Computed values

sigma-9 (114)[1-10] symmetric tilt grain boundary in bcc Mo containing Pb, 0.84 nm² per solute atom
functional: r2SCAN
remark: this method missed its lab check
segregation energy at the most stable site, relative to a substitutional site in bulk Mo (negative = favorable segregation): -1.90 eV